Simulation summary

TS2 (GaF2(H2O)-NHGa(OH)2(H2O) + H3PO4, Ga–N cleavage, GaN cluster model, aq.) (3 further explicit waters, etchant at 1 mol/L, a path on which the metal first binds the new group; at this point: Ga-N breaks and 2 H transfers) was studied in B3LYP-D4/C-PCM, where its d(Ga–N) for the bond to the leaving group equals 2.863 Å and its imaginary frequency magnitude equals 193 cm^-1.

SH-containing Si_3≡Si dangling-bond site near the Si2N2O/Si(001) interface (located in Si, interface 2 at a distance of 1.0 Å) was studied in HSE06 (remark: one site in one model; the site was built around H, so may be tight; a lower structure may be missing; its depth differs with its charge; not checked against measurements), where its passivation reaction energy (negative if exothermic) exchanging atoms with orthorhombic S8 and H2 molecules (Fermi level at mid-gap of Si) equals -0.23 eV and its passivation reaction energy ΔEr (products minus reactants, H2S source, 1/2 H2 by-product, EF at mid-gap of Si) equals 0.19 eV.

An O atom (bonded to 3 Ga; 3.00 Å from the defect) at an O vacancy (charge 0; the missing O was bonded to 3 Ga; nearest metals Ga at 1.4 Å, Ga at 1.6 Å, Ga at 2.3 Å, Ga at 3.1 Å and Ga at 3.6 Å) in am-Ga2O3 was studied in r2SCAN (remark: such values missed their lab check; a learned potential made the glass), where its ¹⁷O quadrupole coupling C_Q (eQV_zz/h) equals 4.89 MHz and its asymmetry parameter of the nuclear quadrupole interaction equals 0.40.

Within transition-state theory on RPBE with PBEsol's prefactor, Zr adatom at a close-packed V(110) step (remark: the same calculation in r2SCAN+rVV10 missed its lab check on barriers; the prefactor is assumed, and may be tenfold off) is found to have a rate constant k(25 °C) per path for descent of the step by the exchange mechanism of 1.4e+06 s⁻¹, a rate constant k(100 °C) per path for descent of the step by the exchange mechanism of 2.4e+07 s⁻¹, a rate constant k(250 °C) per path for descent of the step by the exchange mechanism of 6.2e+08 s⁻¹ and a rate constant k(400 °C) per path for descent of the step by the exchange mechanism of 3.8e+09 s⁻¹.

Within harmonic transition-state theory on optB88-vdW//rev-vdW-DF2, N(CH3)2* dissociation to CH3NCH2* + H* over Si-precovered, Si-terminated Mo3Si(110) (11.8 adatoms/nm²) (lateral cell area: 1.35 nm²) (remark: the same calculation in rev-vdW-DF2 missed its lab check on clean surfaces' barriers; the surface itself rearranges; the barrier may be too low, as DFT didn't follow the whole path) is found to have a log10(k1/s⁻¹), forward step, T = 200 °C of -2.1, a log10(k1/s⁻¹), forward step, T = 300 °C of 0.4, a log10(k1/s⁻¹), forward step, T = 400 °C of 2.2 and a log10 of the site-normalized backward rate constant in s⁻¹ at unit coverages, 300 °C of 1.8.

Within LAK on r2SCAN geometries, bulk AlP (F-43m) in which Zn substitutes for 6.25% of the Al (N_Zn = 1.5×10²¹ cm⁻³) (periodically doped with neutral impurities, r2SCAN cell parameters from before doping, excluding SOC) (remark: not checked against measurements) is found to have a hole–dopant scattering potential (rms matrix element × cell volume) for states 0.81 Å⁻¹ apart and 0.16 eV from the band edge of 86 eV Å³.

Al(iPr-amd)(C2H5)2* -> Al(C2H5)2* + iPr-amd* on the Al-terminated (10-11) surface of Ni2Al3 (iPr-amd: N,N'-diisopropylacetamidinate) was studied in harmonic transition-state theory on r2SCAN+rVV10//rev-vdW-DF2 (remark: the same calculation in rev-vdW-DF2 missed its lab check on barriers; no saddle was found on the path), where its log10(k1/s⁻¹), forward step, T = 200 °C equals 6.1, its log10(k1/s⁻¹), forward step, T = 300 °C equals 7.7, its log10(k1/s⁻¹), forward step, T = 400 °C equals 8.9, its log10 of the site-normalized backward rate constant in s⁻¹ at unit coverages, 300 °C equals 0.6 and its log10 of the reactive sticking coefficient at 300 °C equals 0.0.

a single Zn adatom on Si(100)-(2×1), with one OH and one H on each dimer, and every OH on the same side of the row was studied in transition-state theory on rev-vdW-DF2 with r2SCAN+rVV10's prefactor (remark: the same calculation in r2SCAN+rVV10 missed its lab check on barriers; the adatom is only metastable, as it can react with the surface; the search for paths was incomplete; a lower route may have been missed; the saddle is unconfirmed; only a scale, as the barrier is under 3 kT), where its rate constant k_hop(400 °C) per path, easiest direction equals 8.5e+11 s⁻¹.

Within PBEsol, boron-doped TiO2 anatase with interstitial hydrogen (1 B in place of Ti and 1 H_int in 16 formula units) (most favorable arrangement found, P1 symmetry, no external stress) (remark: not checked against measurements) is found to have a lowest Γ-point optical phonon frequency (49-atom cell, no LO-TO splitting) of 66 cm^-1 and a highest optical phonon frequency at q = 0 (49-atom cell, no non-analytical correction) of 2671 cm^-1.

SiCl4* → SiCl3* + Cl* on Ni/Si-terminated NiSi(111) with 1.7 preadsorbed CH2CHCH2 per nm² (lateral cell area: 1.16 nm²) was studied in rev-vdW-DF2 (remark: DFT didn't follow the whole path), where its d(Si–Cl) at the transition state for the bond being cleaved equals 2.10 Å, its magnitude of the TS imaginary frequency with the slab atoms held fixed equals 106 cm^-1, its Bader charge on the adsorbate in the transition state (net) equals -0.29 e and its ZPE correction to the forward barrier equals -0.02 eV.

the reaction Ti(N(CH3)2)2Cl2* → Ti(N(CH3)2)2Cl* + Cl* on Al-terminated Al3Ti(110) precovered with 8.6 Cl per nm² (lateral cell area: 1.4 nm²) was studied in RPBE//rev-vdW-DF2 (remark: the surface itself rearranges; the layer rearranges into a higher form than its reference, and a lower one may exist; may include a further rebuilding of the surface; the layer is metastable; only an estimate, as no saddle converged), where its TS energy vs. gas-phase reactant equals 2.26 eV.

HF-induced rupture of the Zn–O bond of Zn(OH)(H2O)2–OGa(OH)2(H2O) in aqueous medium (cluster representing an oxide of In, Ga, Zn or Sn, like IGZO or ITO) (3 additional explicit H₂O, etchant at 1 mol L⁻¹, path starting with binding of the new group at the metal center) was studied in r2SCAN-D4/SMD//B3LYP-D4 (remark: this method missed its lab check; includes the metal's uptake of water; the metal may hold too few waters; forms with a further bridge, which can be much lower, were left out), where its Gibbs free energy of association of the separated reactants into the reactant complex at 25 °C equals -46.4 kJ/mol, its Gibbs energy of activation Δ‡G for TS1 measured from the isolated reactants (formation of the Zn-F bond, 25 °C) equals -24.8 kJ/mol, its ΔG(separated reactants → intermediate) at 25 °C, with the bond still intact and a new ligand other than water on the metal equals -42.0 kJ/mol and its G_rel(TS2) at 25 °C (Zn–O bond rupture, isolated reactants = 0) equals -14.8 kJ/mol.

wurtzite ZnS with Mg on 16.7% of the cation sites (stress-free, one quasi-random Zn40Mg8S48 cell, single domain) was studied in PBEsol (remark: not checked against measurements), where its C11 equals 116 GPa, its C12 equals 58 GPa, its C13 equals 47 GPa, its C33 equals 134 GPa and its C44 equals 26 GPa.

Within r2SCAN+rVV10//rev-vdW-DF2, MoO2I2(ads) → MoOI2(ads) + O(ads) on Mo(110) at an O precoverage of 10.7 nm⁻² (lateral cell area: 1.12 nm²) (remark: the same calculation in rev-vdW-DF2 missed its lab check on clean surfaces' barriers; the layer has a lower arrangement that the search missed; the barrier may be far too high, as the path may not begin at the reactant's lowest pose; the layer rearranges into a higher form than its reference, and a lower one may exist) is found to have a TS energy vs. gas-phase reactant of -3.24 eV and a TS energy shift, covered minus clean surface, gas-referenced of 3.32 eV.

one additional Ar atom incorporated in an amorphous Ta2N matrix (in one cell, at the highest saddle of the easiest endless path, with nearby atoms Ta 2.38, Ta 2.41, Ta 2.42, N 2.52, Ta 2.56, N 2.58, N 2.73 Å away) was studied in r2SCAN (remark: a learned potential made the glass; no mode is imaginary here, as the unstable one also moves the host), where its frequency of the lowest of three localized Ar vibrations with the host held fixed equals 184 cm^-1, its Ar vibrational frequency (host atoms fixed, middle of three modes) equals 334 cm^-1 and its highest of the three Ar vibrational frequencies with host atoms fixed equals 364 cm^-1.

the surface reaction Al(CH3)3_ads → Al(CH3)2_ads + CH3_ads on Ru(10-15) with an Al precoverage of 5.9 × 10¹⁴ atoms/cm² (lateral cell area: 1.35 nm²) was studied in r2SCAN+rVV10//rev-vdW-DF2 (remark: the same calculation in rev-vdW-DF2 missed its lab check on clean surfaces' barriers; no saddle, as the path falls straight to the products; further bonds break past the saddle), where its apparent activation energy along the proposed path, relative to the reactant in the gas phase equals -2.16 eV.

Within rev-vdW-DF2, the band of the antisymmetric Hf-O stretch of O bonded to C and two Hf (mixed with the symmetric Hf-O stretch of OH bonded to two Hf; one mode per cell) at the reacting site after the step O-H* + Hf(OMe)4 → O-Hf(OMe)3* + MeOH on hydroxylated monoclinic HfO2(-111) with terminal and bridging OH densities of 2.3 and 2.3 nm⁻² respectively (A_cell = 1.3 nm²) (remark: not checked against measurements; the product may have lower forms; less sure, as it couples to atoms that were held) is found to have an infrared intensity per cell for polarization perpendicular to the surface of 19 km/mol.

Within optB88-vdW on rev-vdW-DF2 geometries, an ordered monolayer of the silanetriol C12H28O3Si (O-H* + R-Si(OH)3 → O-Si(OH)2R* + H2O, R = dodecyl) on hydroxylated α-Al2O3(1-102) with terminal and bridging OH densities of 4.1 and 4.1 nm⁻² respectively (molecules packed at 4.11 per nm², 1 to a cell) (remark: not checked against measurements; the silanes aren't cross-linked; protons moved, so the layer isn't quite the equation's product) is found to have a ΔE_rxn per molecule (vs uncoated surface + gas, negative if favourable) of -3.16 eV.

Within ωB97X-D3(BJ), the reactant complex of the gas-phase ligand exchange TiH2F2 + BH3 → TiH3F + BH2F (singlet) is found to have an entropy change from the isolated reactants at 298 K and 1 bar of -143.7 J/(mol K), a length of the extra titanium-boron bond connecting the two reaction partners of 2.13 Å, a Mayer bond order of the additional Ti–B bond between the two reactants of 0.61, a length of the extra titanium-hydrogen bond connecting the two reaction partners of 1.99 Å, a Mayer bond order of the additional Ti–H bond between the two reactants of 0.24 and a length of the extra hydrogen-boron bond connecting the two reaction partners of 1.28 Å.

Within r2SCAN, an O atom (bonded to 3 In; 3.56 Å from the defect) at interstitial H (charge -1; as H on metal; nearest metals Zn at 1.6 Å, In at 2.0 Å, In at 3.3 Å, In at 3.3 Å and Zn at 3.4 Å) in amorphous 5:1:6 indium-gallium-zinc oxide (remark: not checked against measurements; a learned potential made the glass; usually not the lowest form at this charge; without the cell's charged background, about 0.2 eV higher per unit of positive charge; with the core hole its sign may differ) is found to have an O 1s BE shift (initial state only) vs. mean O BE of the defect-free film of -0.17 eV and an initial-state chemical shift of the O 1s XPS binding energy from the same atom's defect-free value of 0.12 eV.

A Ga atom (with a share of the trapped electrons; neighbours O at 1.88, 1.89 and 1.93 Å; nearest metal Ga at 2.56 Å; 1.48 Å from the defect) at an O vacancy with one H 2.8 Å away (charge -1; as H on metal; the missing O was bonded to 2 Ga and 2 Zn; the metals nearest to the vacant site are Ga at 1.5 Å, Ga at 1.6 Å, Zn at 2.5 Å, Zn at 2.8 Å and Ga at 3.6 Å) in low-density non-crystalline InGaZnO4 (mass density 5.24 g/cm³) was studied in LAK on r2SCAN geometries (remark: such values missed their lab check; a learned potential made the glass; metals trap two of the electrons, and in HSE06 such forms are almost never as stable as charge +1), where its C_Q(⁷¹Ga) equals 22.1 MHz and its asymmetry parameter of the nuclear quadrupole interaction equals 0.85.

Within optB86b-vdW on r2SCAN geometries, vacancy-mediated Hf diffusion in trigonal Ta2C (ditantalum carbide) (P-3m1, trigonal) (substitutional on the Ta site, paired with V_Ta) (remark: not checked against measurements; activation energies built on it missed their lab check) is found to have a barrier to migration parallel to the (001) plane of 3.30 eV, an upper bound on the migration barrier for three-dimensional diffusion of 5.88 eV and a highest saddle-point energy for solute jumps, relative to the most stable solute–vacancy pair of 2.07 eV.

inward diffusion of H at the Al-terminated gamma-TiAl(110) surface (indices of the four-atom cell, the most weakly bound atom of an adsorbed layer of 10.2 H atoms/nm² (7 per cell), with the others left on the surface, from its most stable site on the surface to that up to 2.15 Å deep) was studied in rev-vdW-DF2 (remark: not checked against measurements), where its overall activation energy (no ZPE) equals 0.97 eV.

A Ga atom (bonded to 5 O; 3.76 Å from the defect) at an O vacancy (charge +2; the missing O was bonded to 2 Ga and 1 Zn; nearest metals Ga at 2.0 Å, Ga at 2.3 Å, Ga at 2.6 Å, Zn at 2.7 Å and In at 3.4 Å) in amorphous 1:4:1 indium-gallium-zinc oxide was studied in r2SCAN (remark: not checked against measurements; a learned potential made the glass; includes a lasting rearrangement of the glass; without the cell's charged background, about 0.2 eV higher per unit of positive charge; with the core hole its sign may differ), where its Ga 1s BE shift (initial state only) vs. mean Ga BE of the defect-free film equals 0.21 eV and its initial-state chemical shift of the Ga 1s XPS binding energy from the same atom's defect-free value equals 0.16 eV.